DFT results

When substitutional Er (Er<sub>Si</sub>) in elemental silicon-I (q = -1, Er displaced from the lattice site after relaxation) is calculated with DFT-HSE06 (remark: from a small supercell, whose images affect the defect strongly; rough, as an atom is too loosely held to be harmonic), the spring constant for stretching between erbium and each of the 3 closest silicon atoms adjacent to it or to its initial position is 6.2 eV/Å² and the stretching constant k(Er–Si) for the 4th nearest Si among atoms neighboring Er or its starting site is 4.6 eV/Å².